Computed values

NbMn4Co [F-43m]
functional: DFT-HSE06
remark: doubtful: the cell isn't fully relaxed
computed energy band gap: 0.00 eV

wurtzite gallium arsenide, +3% biaxial strain in (11-20), no Poisson relaxation
functional: MN15
computed energy band gap: 1.98 eV
lab value: unstrained GaAs (phase not stated): band gap 1.42 eV (crystalline material)

carbon tetrafluoride phase II, P = 1 GPa
functional: HSE06+D3
computed energy band gap: 12.08 eV

monoclinic Li2TlGaSe4 [C2, No. 5]
functional: DFT-HSE06
computed energy band gap: 2.23 eV

Hf2PdNi3Al2 [P3m1]
functional: BEEF-vdW
computed energy band gap: 0.00 eV

tetragonal bismuth titanate [I4/mmm, No. 139]
functional: DFT-PBEsol
computed energy band gap: 1.66 eV
lab value: Bi4Ti3O12 (phase not stated): band gap 3.1 eV

monoclinic PdSBr [C2/m, No. 12], +3% (001) biaxial strain
functional: GW (G0W0 from PBE)
computed energy band gap: 1.34 eV

tetragonal Ba5Sb2OSe [P4/mmm, No. 123]
functional: DFT-HSE06
computed energy band gap: 1.16 eV

rhombohedral CsBrF2 [R-3m, No. 166], lattice fixed to that of CsClF2
functional: DD-r2SCANH
computed energy band gap: 7.79 eV

ZnPbSeTe [P3m1], on the lattice of ZnHgSeTe
functional: PBE0
computed energy band gap: 1.31 eV

tetragonal RbGeO [I4/mmm, No. 139]
functional: DFT-HSE06
computed energy band gap: 0.00 eV

monoclinic C5H5ClIN [P21/m, No. 11]
functional: vdW-DF
computed energy band gap: 1.86 eV

tetragonal CrPd6Zn [P4/mmm, No. 123], 120° spin-spiral state
functional: AM05
computed energy band gap: 0.00 eV

Y3Pt2Au3 [P-62m]
functional: WC
computed energy band gap: 0.00 eV

orthorhombic iron disilicide, -2% (010) biaxial strain
functional: DFT (LDA)
computed energy band gap: 0.79 eV
lab value: unstrained FeSi2 (Cmce): band gap 0.88 eV (thermal gap extrapolated to 0 K, intrinsic resistivity)

orthorhombic Si13C [Imm2, No. 44]
functional: r2SCAN0
computed energy band gap: 1.24 eV